{"formula": "amorphous HfO2 with 6.7×10¹⁴ OH/cm²", "case": "reaction [C7H7N]H* + Hf(NMe2)4 → [C7H7N]Hf(NMe2)3* + HNMe2 (Hf(NMe2)4 = tetrakis(dimethylamido)hafnium) at a full inhibitor layer of p-toluidine (bound by toluidine + OH* → C7H8N* + H2O; 4.2 per nm²), less one molecule per cell,, supercell area 1.19 nm², p_gas = 10 Pa", "xc": "transition-state theory on rev-vdW-DF2//r2SCAN+rVV10", "remark": "not checked against measurements; an unconfirmed saddle; one patch of a glass that a learned potential made; other bonds change too; with estimated vibrations", "Arrhenius activation energy for reaction from the adsorbed state (250 °C) [eV]": 2.05, "log10(k/s⁻¹) from the adsorbed state at 250 °C": -10.7, "common logarithm of the rate coefficient for the reverse process (per second) at 250 °C": 9.6, "log10 of the reactive sticking probability at 250 °C": -23.8}
{"formula": "amorphous SiO2 with 4.1 OH per nm²", "case": "dicarbonyl(methylcyclopentadienyl)(nitrosyl)molybdenum adsorbed on a full inhibitor layer of bis(dimethylamino)dimethylsilane (bound by SiMe2(NMe2)2 + H* → SiC4H12N* + C2H7N; 2.1 per nm²), 1.45 nm² cell", "xc": "transition-state theory on optB88-vdW//r2SCAN+rVV10", "remark": "not checked against measurements; one patch of a glass that a learned potential made; the slab has a lower form; with estimated vibrations", "Arrhenius activation energy for molecular desorption (250 °C) [eV]": 0.90, "base-10 logarithm of the rate constant for desorption of the intact molecule in s⁻¹ at 150 °C": 7.2, "base-10 logarithm of the rate constant for desorption of the intact molecule in s⁻¹ at 250 °C": 9.2, "base-10 logarithm of the rate constant for desorption of the intact molecule in s⁻¹ at 350 °C": 10.6}
{"formula": "clean TiN(100) surface", "case": "inhibitor layer of pinacolborane (bound by HBpin → HBpin*), 1.78 nm² periodic slab, molecular surface concentration 0.6 nm⁻²", "xc": "r2SCAN+rVV10", "remark": "its electronic state is in doubt", "average B-N distance in the surface bonds [Å]": 1.54, "average O-Ti distance in the surface bonds [Å]": 2.16, "average Bader charge on each molecule's largest adsorbed fragment [e]": -0.05, "change in the surface-normal dipole moment per cell compared with the uninhibited surface, positive if its positive end is on the vacuum side [e Å]": 0.19}
{"formula": "clean W(110) surface", "case": "tetrakis(ethylmethylamido)hafnium adsorbed on a full inhibitor layer of aniline (bound by aniline → C6H6N* + ½ H2; 2.7 per nm²), less one molecule per cell,, 1.48 nm² supercell", "xc": "r2SCAN+rVV10", "remark": "not checked against measurements", "molecular E_ads, negative for exothermic adsorption [eV]": -1.23}